Simulation summary

* monoclinic Ca₃Sr₂Sb₄ (P2₁/c), negative charge carriers (e⁻): r2SCAN + spin-orbit coupling (remark: The undoped crystal's own electrons and holes change the coefficient by 10 μV/K or more up to 10¹⁸ per cm³ at 300 K, up to 10²⁰ at 600 K and up to 10²⁰ at 900 K, and the second set's often at heavier doping and lower temperature too. Those values hang on the gap, and on giving electrons and holes the same relaxation time. r2SCAN usually makes a gap too narrow. HSE06 gives these bands a gap of 0.52 eV) Seebeck coefficient α for a doping density of 1e+18/cm³ at 600 K -97 uV/K, Seebeck coefficient α for a doping density of 1e+19/cm³ at 600 K -170 uV/K, Seebeck coefficient α for a doping density of 1e+20/cm³ at 600 K -308 uV/K, Seebeck coefficient α for a doping density of 1e+21/cm³ at 600 K -130 uV/K
* SrAu2O4 (I41/a), holes: r2SCAN + spin-orbit coupling Seebeck coefficient α for a doping density of 1e+18/cm³ at 600 K 822 uV/K, Seebeck coefficient α for a doping density of 1e+19/cm³ at 600 K 624 uV/K, Seebeck coefficient α for a doping density of 1e+20/cm³ at 600 K 427 uV/K, Seebeck coefficient α for a doping density of 1e+21/cm³ at 600 K 240 uV/K
* orthorhombic tin telluride (Pnma), negative charge carriers (e⁻): HSE06 + spin-orbit coupling Seebeck coefficient α for a doping density of 1e+18/cm³ at 600 K -295 uV/K, Seebeck coefficient α for a doping density of 1e+19/cm³ at 600 K -301 uV/K, Seebeck coefficient α for a doping density of 1e+20/cm³ at 600 K -125 uV/K, Seebeck coefficient α for a doping density of 1e+21/cm³ at 600 K -57 uV/K
* cubic aluminum fluoride, negative charge carriers (e⁻): r2SCAN + spin-orbit coupling Seebeck coefficient α for a doping density of 1e+18/cm³ at 600 K -510 uV/K, Seebeck coefficient α for a doping density of 1e+19/cm³ at 600 K -314 uV/K, Seebeck coefficient α for a doping density of 1e+20/cm³ at 600 K -136 uV/K
* Sm2O2Se (P-3m1), electrons: HSE06 Seebeck coefficient α for a doping density of 1e+18/cm³ at 600 K -577 uV/K, Seebeck coefficient α for a doping density of 1e+19/cm³ at 600 K -380 uV/K, Seebeck coefficient α for a doping density of 1e+20/cm³ at 600 K -192 uV/K, Seebeck coefficient α for a doping density of 1e+21/cm³ at 600 K -66 uV/K
* monoclinic BiSbTe₃ (P2₁/m), negative charge carriers (e⁻): HSE06 + spin-orbit coupling Seebeck coefficient α for a doping density of 1e+18/cm³ at 600 K -95 uV/K, Seebeck coefficient α for a doping density of 1e+19/cm³ at 600 K -257 uV/K, Seebeck coefficient α for a doping density of 1e+20/cm³ at 600 K -164 uV/K, Seebeck coefficient α for a doping density of 1e+21/cm³ at 600 K -36 uV/K
* monoclinic TlRb₃O₃ (P2₁/c), negative charge carriers (e⁻): HSE06 + spin-orbit coupling Seebeck coefficient α for a doping density of 1e+18/cm³ at 600 K -484 uV/K, Seebeck coefficient α for a doping density of 1e+19/cm³ at 600 K -289 uV/K, Seebeck coefficient α for a doping density of 1e+20/cm³ at 600 K -118 uV/K
* orthorhombic Sb₄Se₃S₃ (Pmc2₁), holes: r2SCAN + spin-orbit coupling (remark: The undoped crystal's own electrons and holes change the coefficient by 10 μV/K or more up to 10¹⁸ per cm³ at 900 K, and the second set's often at heavier doping and lower temperature too. Those values hang on the gap, and on giving electrons and holes the same relaxation time. r2SCAN usually makes a gap too narrow. HSE06 gives these bands a gap of 1.40 eV) Seebeck coefficient α for a doping density of 1e+18/cm³ at 600 K 679 uV/K, Seebeck coefficient α for a doping density of 1e+19/cm³ at 600 K 481 uV/K, Seebeck coefficient α for a doping density of 1e+20/cm³ at 600 K 284 uV/K, Seebeck coefficient α for a doping density of 1e+21/cm³ at 600 K 105 uV/K
* rhombohedral BTe (R3̄m), holes: HSE06 + spin-orbit coupling Seebeck coefficient α for a doping density of 1e+18/cm³ at 600 K 561 uV/K, Seebeck coefficient α for a doping density of 1e+19/cm³ at 600 K 363 uV/K, Seebeck coefficient α for a doping density of 1e+20/cm³ at 600 K 172 uV/K, Seebeck coefficient α for a doping density of 1e+21/cm³ at 600 K 40 uV/K
* CaFe2O4-type strontium yttrium oxide, holes: HSE06 + spin-orbit coupling Seebeck coefficient α for a doping density of 1e+18/cm³ at 600 K 745 uV/K, Seebeck coefficient α for a doping density of 1e+19/cm³ at 600 K 546 uV/K, Seebeck coefficient α for a doping density of 1e+20/cm³ at 600 K 350 uV/K, Seebeck coefficient α for a doping density of 1e+21/cm³ at 600 K 167 uV/K
* tetragonal Be₂SeS (I4̄2d), holes: r2SCAN + spin-orbit coupling Seebeck coefficient α for a doping density of 1e+18/cm³ at 600 K 635 uV/K, Seebeck coefficient α for a doping density of 1e+19/cm³ at 600 K 438 uV/K, Seebeck coefficient α for a doping density of 1e+20/cm³ at 600 K 250 uV/K, Seebeck coefficient α for a doping density of 1e+21/cm³ at 600 K 107 uV/K
* orthorhombic Hf₂Sr₃O₇ (Ccce), holes: r2SCAN + spin-orbit coupling Seebeck coefficient α for a doping density of 1e+18/cm³ at 600 K 770 uV/K, Seebeck coefficient α for a doping density of 1e+19/cm³ at 600 K 572 uV/K, Seebeck coefficient α for a doping density of 1e+20/cm³ at 600 K 376 uV/K, Seebeck coefficient α for a doping density of 1e+21/cm³ at 600 K 196 uV/K
* trigonal strontium tetrafluoroborate (P3̄m1), negative charge carriers (e⁻): HSE06 + spin-orbit coupling Seebeck coefficient α for a doping density of 1e+18/cm³ at 600 K -537 uV/K, Seebeck coefficient α for a doping density of 1e+19/cm³ at 600 K -340 uV/K, Seebeck coefficient α for a doping density of 1e+20/cm³ at 600 K -158 uV/K, Seebeck coefficient α for a doping density of 1e+21/cm³ at 600 K -45 uV/K
* Au2SnF8 (P-1), holes: r2SCAN + spin-orbit coupling (remark: The undoped crystal's own electrons and holes change the coefficient by 10 μV/K or more up to 10¹⁸ per cm³ at 900 K, and the second set's often at heavier doping and lower temperature too. Those values hang on the gap, and on giving electrons and holes the same relaxation time. r2SCAN usually makes a gap too narrow. HSE06 gives these bands a gap of 3.03 eV; The holes are so heavy that they may hop rather than move in bands, which the calculation assumes) Seebeck coefficient α for a doping density of 1e+18/cm³ at 600 K 884 uV/K, Seebeck coefficient α for a doping density of 1e+19/cm³ at 600 K 686 uV/K, Seebeck coefficient α for a doping density of 1e+20/cm³ at 600 K 488 uV/K, Seebeck coefficient α for a doping density of 1e+21/cm³ at 600 K 289 uV/K
* rhombohedral Sr₂SeS (R3̄m), negative charge carriers (e⁻): r2SCAN + spin-orbit coupling Seebeck coefficient α for a doping density of 1e+18/cm³ at 600 K -584 uV/K, Seebeck coefficient α for a doping density of 1e+19/cm³ at 600 K -387 uV/K, Seebeck coefficient α for a doping density of 1e+20/cm³ at 600 K -198 uV/K, Seebeck coefficient α for a doping density of 1e+21/cm³ at 600 K -61 uV/K
* orthorhombic Sb₂O₆S (P2₁2₁2), holes: HSE06 + spin-orbit coupling Seebeck coefficient α for a doping density of 1e+18/cm³ at 600 K 761 uV/K, Seebeck coefficient α for a doping density of 1e+19/cm³ at 600 K 562 uV/K, Seebeck coefficient α for a doping density of 1e+20/cm³ at 600 K 364 uV/K, Seebeck coefficient α for a doping density of 1e+21/cm³ at 600 K 165 uV/K
* orthorhombic zinc metasilicate (Ibam), negative charge carriers (e⁻): HSE06 + spin-orbit coupling Seebeck coefficient α for a doping density of 1e+18/cm³ at 600 K -479 uV/K, Seebeck coefficient α for a doping density of 1e+19/cm³ at 600 K -284 uV/K, Seebeck coefficient α for a doping density of 1e+20/cm³ at 600 K -114 uV/K
* monoclinic ZnCdSe₂ (Cm), holes: HSE06 + spin-orbit coupling Seebeck coefficient α for a doping density of 1e+18/cm³ at 600 K 593 uV/K, Seebeck coefficient α for a doping density of 1e+19/cm³ at 600 K 397 uV/K, Seebeck coefficient α for a doping density of 1e+20/cm³ at 600 K 216 uV/K, Seebeck coefficient α for a doping density of 1e+21/cm³ at 600 K 85 uV/K
* chalcopyrite magnesium silicon phosphide, negative charge carriers (e⁻): HSE06 + spin-orbit coupling Seebeck coefficient α for a doping density of 1e+18/cm³ at 600 K -448 uV/K, Seebeck coefficient α for a doping density of 1e+19/cm³ at 600 K -255 uV/K, Seebeck coefficient α for a doping density of 1e+20/cm³ at 600 K -101 uV/K
* orthorhombic AgYBaTe₃ (Cmcm), holes: r2SCAN + spin-orbit coupling (remark: The undoped crystal's own electrons and holes change the coefficient by 10 μV/K or more up to 10¹⁸ per cm³ at 900 K, and the second set's often at heavier doping and lower temperature too. Those values hang on the gap, and on giving electrons and holes the same relaxation time. r2SCAN usually makes a gap too narrow. HSE06 gives these bands a gap of 1.09 eV) Seebeck coefficient α for a doping density of 1e+18/cm³ at 600 K 495 uV/K, Seebeck coefficient α for a doping density of 1e+19/cm³ at 600 K 304 uV/K, Seebeck coefficient α for a doping density of 1e+20/cm³ at 600 K 151 uV/K, Seebeck coefficient α for a doping density of 1e+21/cm³ at 600 K 44 uV/K
* wurtzite beryllium telluride, negative charge carriers (e⁻): HSE06 + spin-orbit coupling Seebeck coefficient α for a doping density of 1e+18/cm³ at 600 K -678 uV/K, Seebeck coefficient α for a doping density of 1e+19/cm³ at 600 K -481 uV/K, Seebeck coefficient α for a doping density of 1e+20/cm³ at 600 K -291 uV/K, Seebeck coefficient α for a doping density of 1e+21/cm³ at 600 K -129 uV/K
* hexagonal OsNa₂O₄ (P6̄2m), holes: HSE06 + spin-orbit coupling Seebeck coefficient α for a doping density of 1e+18/cm³ at 600 K 788 uV/K, Seebeck coefficient α for a doping density of 1e+19/cm³ at 600 K 589 uV/K, Seebeck coefficient α for a doping density of 1e+20/cm³ at 600 K 392 uV/K, Seebeck coefficient α for a doping density of 1e+21/cm³ at 600 K 198 uV/K
* monoclinic CuSrSbTe₃ (P2₁/m), negative charge carriers (e⁻): r2SCAN + spin-orbit coupling (remark: The undoped crystal's own electrons and holes change the coefficient by 10 μV/K or more up to 10¹⁸ per cm³ at 600 K and up to 10¹⁹ at 900 K, and the second set's often at heavier doping and lower temperature too. Those values hang on the gap, and on giving electrons and holes the same relaxation time. r2SCAN usually makes a gap too narrow. HSE06 gives these bands a gap of 0.89 eV) Seebeck coefficient α for a doping density of 1e+18/cm³ at 600 K -273 uV/K, Seebeck coefficient α for a doping density of 1e+19/cm³ at 600 K -294 uV/K, Seebeck coefficient α for a doping density of 1e+20/cm³ at 600 K -133 uV/K, Seebeck coefficient α for a doping density of 1e+21/cm³ at 600 K -48 uV/K
* orthorhombic hafnium carbodiimide (Pbcn), holes: HSE06 + spin-orbit coupling Seebeck coefficient α for a doping density of 1e+18/cm³ at 600 K 663 uV/K, Seebeck coefficient α for a doping density of 1e+19/cm³ at 600 K 465 uV/K, Seebeck coefficient α for a doping density of 1e+20/cm³ at 600 K 272 uV/K, Seebeck coefficient α for a doping density of 1e+21/cm³ at 600 K 110 uV/K